Q: What does DFT-HSE06 give for a Si vacancy with 4 N in place of 4 C beside it near the interface of nitrided SiO2 on the polar faces of 4H-SiC (3.2 Å inside 4H-SiC at interface 1 with nitrided SiO2 (Si face, (0001))) (remark: one site in one model; the defect moves or rebonds away from this site; its rebonding leaves an atom further out short of a bond; not checked against measurements)?
A: The passivation reaction energy (negative if exothermic) exchanging atoms with N2 molecules and graphite (Fermi level at mid-gap of 4H-SiC) is -11.90 eV.